Calculated properties

According to PBEsol, hexagonal close-packed potassium metal (remark: doubtful) has a ΔE vs. BCC of -7.39 meV per atom.